Computed values

r2SCAN+rVV10 run on Au2SbF8 (C2/m) finished: mean onsite force constant of the gold atoms = 257 N/m, mean onsite force constant of the antimony atoms = 752 N/m, mean onsite force constant of the fluorine atoms = 159 N/m
r2SCAN run on La2AgGaS5 (Cmc21) finished: mean onsite force constant of the silver atoms = 37 N/m, mean onsite force constant of the lanthanum atoms = 107 N/m, mean onsite force constant of the gallium atoms = 159 N/m, mean onsite force constant of the sulfur atoms = 105 N/m
r2SCAN run on Al3O3(PO4) (R3m) finished: mean onsite force constant of the aluminum atoms = 366 N/m, mean onsite force constant of the phosphorus atoms = 1104 N/m, mean onsite force constant of the oxygen atoms = 367 N/m
r2SCAN run on potassium dibromotetranitroplatinate(IV) (K2Pt(NO2)4Br2) (P21/c) finished: mean onsite force constant of the potassium atoms = 29 N/m, mean onsite force constant of the platinum atoms = 484 N/m, mean onsite force constant of the nitrogen atoms = 788 N/m, mean onsite force constant of the bromine atoms = 85 N/m, mean onsite force constant of the oxygen atoms = 398 N/m
r2SCAN+rVV10 run on BaAu2SiS4 (I222) finished: mean onsite force constant of the barium atoms = 48 N/m, mean onsite force constant of the gold atoms = 116 N/m, mean onsite force constant of the silicon atoms = 286 N/m, mean onsite force constant of the sulfur atoms = 155 N/m
r2SCAN run on (H3O)2KAlF6 (Pa-3) finished: mean onsite force constant of the potassium atoms = 45 N/m, mean onsite force constant of the aluminum atoms = 397 N/m, mean onsite force constant of the oxygen atoms = 649 N/m, mean onsite force constant of the hydrogen atoms = 194 N/m, mean onsite force constant of the fluorine atoms = 134 N/m
r2SCAN+rVV10 run on AgMg2AlSe4 (I-42m) finished: mean onsite force constant of the silver atoms = 47 N/m, mean onsite force constant of the magnesium atoms = 99 N/m, mean onsite force constant of the aluminum atoms = 177 N/m, mean onsite force constant of the selenium atoms = 128 N/m
r2SCAN run on Sr3AgF7 (Cmcm) finished: mean onsite force constant of the silver atoms = 69 N/m, mean onsite force constant of the strontium atoms = 129 N/m, mean onsite force constant of the fluorine atoms = 70 N/m
r2SCAN+U run on Y2NiB4O10 (P21/c) finished: mean onsite force constant of the yttrium atoms = 255 N/m, mean onsite force constant of the nickel atoms = 243 N/m, mean onsite force constant of the boron atoms = 472 N/m, mean onsite force constant of the oxygen atoms = 343 N/m
r2SCAN run on Ag3NSeO3 (R3c) finished: mean onsite force constant of the silver atoms = 91 N/m, mean onsite force constant of the nitrogen atoms = 253 N/m, mean onsite force constant of the selenium atoms = 730 N/m, mean onsite force constant of the oxygen atoms = 214 N/m
r2SCAN+U run on γ-Fe2WO6 finished: mean onsite force constant of the iron atoms = 228 N/m, mean onsite force constant of the tungsten atoms = 553 N/m, mean onsite force constant of the oxygen atoms = 226 N/m
r2SCAN+rVV10 run on strontium indium sulfide (SrIn2S4) (Cccm) finished: mean onsite force constant of the strontium atoms = 63 N/m, mean onsite force constant of the indium atoms = 165 N/m, mean onsite force constant of the sulfur atoms = 117 N/m
r2SCAN run on spinel Co2FeS4 finished: mean onsite force constant of the cobalt atoms = 234 N/m, mean onsite force constant of the iron atoms = 143 N/m, mean onsite force constant of the sulfur atoms = 172 N/m
r2SCAN run on Sc2InSe4 (Cmcm) finished: mean onsite force constant of the scandium atoms = 103 N/m, mean onsite force constant of the indium atoms = 48 N/m, mean onsite force constant of the selenium atoms = 89 N/m
r2SCAN run on NdCrOSe2 (C2/m) finished: mean onsite force constant of the neodymium atoms = 153 N/m, mean onsite force constant of the chromium atoms = 182 N/m, mean onsite force constant of the oxygen atoms = 160 N/m, mean onsite force constant of the selenium atoms = 122 N/m
r2SCAN run on SrSnTeO6 (P312) finished: mean onsite force constant of the strontium atoms = 97 N/m, mean onsite force constant of the tin atoms = 450 N/m, mean onsite force constant of the tellurium atoms = 748 N/m, mean onsite force constant of the oxygen atoms = 232 N/m
r2SCAN run on alpha-rhodium sesquioxide finished: mean onsite force constant of the rhodium atoms = 466 N/m, mean onsite force constant of the oxygen atoms = 266 N/m
r2SCAN run on Zn2GaSbO6 (R3) finished: mean onsite force constant of the zinc atoms = 160 N/m, mean onsite force constant of the gallium atoms = 240 N/m, mean onsite force constant of the antimony atoms = 572 N/m, mean onsite force constant of the oxygen atoms = 225 N/m
r2SCAN+rVV10 run on CsSbS2 (P21/c) finished: mean onsite force constant of the cesium atoms = 27 N/m, mean onsite force constant of the antimony atoms = 156 N/m, mean onsite force constant of the sulfur atoms = 91 N/m
r2SCAN+U run on MgMnInO4 (P4122) finished: mean onsite force constant of the magnesium atoms = 178 N/m, mean onsite force constant of the manganese atoms = 318 N/m, mean onsite force constant of the indium atoms = 284 N/m, mean onsite force constant of the oxygen atoms = 205 N/m
r2SCAN+rVV10 run on VSbSe3 (Pnma) finished: mean onsite force constant of the vanadium atoms = 159 N/m, mean onsite force constant of the antimony atoms = 113 N/m, mean onsite force constant of the selenium atoms = 115 N/m
r2SCAN+U run on Ca3Mn2Si4O14 (C2/c) finished: mean onsite force constant of the calcium atoms = 111 N/m, mean onsite force constant of the manganese atoms = 340 N/m, mean onsite force constant of the silicon atoms = 734 N/m, mean onsite force constant of the oxygen atoms = 303 N/m
r2SCAN+U run on MgCoO2 (P21/m) finished: mean onsite force constant of the magnesium atoms = 179 N/m, mean onsite force constant of the cobalt atoms = 180 N/m, mean onsite force constant of the oxygen atoms = 175 N/m
r2SCAN run on Cu2MgSe2 (R-3m) finished: mean onsite force constant of the copper atoms = 50 N/m, mean onsite force constant of the magnesium atoms = 70 N/m, mean onsite force constant of the selenium atoms = 107 N/m
r2SCAN run on α-Li2MnSnS4 finished: mean onsite force constant of the lithium atoms = 45 N/m, mean onsite force constant of the manganese atoms = 111 N/m, mean onsite force constant of the tin atoms = 239 N/m, mean onsite force constant of the sulfur atoms = 122 N/m
r2SCAN run on Ra2MgMoO6 (Fm-3m) finished: mean onsite force constant of the radium atoms = 132 N/m, mean onsite force constant of the magnesium atoms = 106 N/m, mean onsite force constant of the molybdenum atoms = 547 N/m, mean onsite force constant of the oxygen atoms = 171 N/m
r2SCAN run on LiDyO2 (Pnma) finished: mean onsite force constant of the lithium atoms = 81 N/m, mean onsite force constant of the dysprosium atoms = 257 N/m, mean onsite force constant of the oxygen atoms = 161 N/m
r2SCAN run on Zr3Pd4Bi2Sb2 (I-42m) finished: mean onsite force constant of the zirconium atoms = 158 N/m, mean onsite force constant of the palladium atoms = 137 N/m, mean onsite force constant of the bismuth atoms = 150 N/m, mean onsite force constant of the antimony atoms = 131 N/m
r2SCAN run on SrCu3Ti4O12 (Im-3) finished: mean onsite force constant of the strontium atoms = 173 N/m, mean onsite force constant of the copper atoms = 193 N/m, mean onsite force constant of the titanium atoms = 265 N/m, mean onsite force constant of the oxygen atoms = 191 N/m
r2SCAN+rVV10 run on KTlBr4 (Pnna) finished: mean onsite force constant of the potassium atoms = 25 N/m, mean onsite force constant of the thallium atoms = 147 N/m, mean onsite force constant of the bromine atoms = 56 N/m
r2SCAN+rVV10 run on HgCd3Se4 (P-43m) finished: mean onsite force constant of the mercury atoms = 68 N/m, mean onsite force constant of the cadmium atoms = 88 N/m, mean onsite force constant of the selenium atoms = 116 N/m
r2SCAN run on Ni3Sn-type LaAl3 (P63/mmc) finished: mean onsite force constant of the lanthanum atoms = 114 N/m, mean onsite force constant of the aluminum atoms = 91 N/m